DFT results

formula, case, method, remark, quadrupole coupling C_Q of ¹⁷O [MHz], field-gradient asymmetry η
low-density amorphous InGaZnO₄ (5.53 g/cm³), "O atom (bonded to 1 In, 1 Ga and 1 Zn; to 2 In, 1 Ga and 1 Zn without the defect; 2.95 Å from the defect) at an O vacancy (charge +2; the missing O was bonded to 1 In and 2 Ga; nearest metals In at 2.3 Å, Ga at 2.5 Å, Zn at 2.9 Å, Ga at 3.1 Å and Ga at 3.5 Å)", r²SCAN, such values missed their lab check; a learned potential made the glass, 3.98, 0.29